{"formula": "a-HfO2 (6.7 OH/nm²)", "case": "tris(cyclopentadienyl)lanthanum adsorbed on a full inhibitor layer of aniline (bound by aniline + OH* → C6H6N* + H2O; 4.2 per nm²), less one molecule per cell,, surface cell area 1.19 nm²", "xc": "HSE06-D3(BJ)//r²SCAN+rVV10", "remark": "not checked against measurements; one patch of a glass that a learned potential made", "molecular adsorption energy (negative if bound) [eV]": -1.15}
{"formula": "bare W(110)", "case": "tris(tert-butoxy)(hydroxy)silane adsorbed on a full inhibitor layer of butanethiol (bound by BuSH → C4H9S* + ½ H2; 6.1 per nm²), 1.48 nm² cell", "xc": "rev-vdW-DF2//r²SCAN+rVV10", "remark": "not checked against measurements", "molecular adsorption energy (negative if bound) [eV]": -0.55}
{"formula": "pristine (100) surface of TiN", "case": "Mo(CO)6 adsorbed on a full inhibitor layer of diethyl sulfide (bound by Et2S → C2H5S* + C2H5*; 2.2 per nm²), less one molecule per cell,, surface cell area 1.78 nm²", "xc": "optB88-vdW//r²SCAN+rVV10", "remark": "not checked against measurements; the inhibitors move aside, over an unknown barrier", "molecular adsorption energy (negative if bound) [eV]": -1.05}
{"formula": "a-SiO2 (4.1 OH/nm²)", "case": "dicarbonyl(cyclopentadienyl)cobalt adsorbed on a full inhibitor layer of acetic acid (bound by AcOH + OH* → C2H3O2* + H2O; 3.4 per nm²), less one molecule per cell,, surface cell area 1.45 nm²", "xc": "rev-vdW-DF2//r²SCAN+rVV10", "remark": "not checked against measurements; one patch of a glass that a learned potential made; the slab has a lower form", "molecular adsorption energy (negative if bound) [eV]": -0.61}
{"formula": "clean Ru(0001)", "case": "H2O adsorbed on a full inhibitor layer of pivalic acid (bound by tBuCOOH → C5H9O2* + ½ H2; 3.8 per nm²), surface cell area 1.57 nm²", "xc": "optB88-vdW//r²SCAN+rVV10", "remark": "r2SCAN+rVV10 missed its lab check on layers' densities and losses", "molecular adsorption energy (negative if bound) [eV]": -0.94}